{"compound": "IrCs2Cl4Br2", "space_group": "#139", "system": "(100) slab, 14.8 Å film", "method": "N12", "electron work function [eV]": 5.9}
{"compound": "HgMg3Se4", "space_group": "#215", "system": "Tl substituting for Hg, 1 in 4", "method": "r2SCAN+D4", "total magnetization of the cell [Bohr magnetons]": 0.926, "max. atomic spin moment m_s [Bohr magnetons]": 0.186}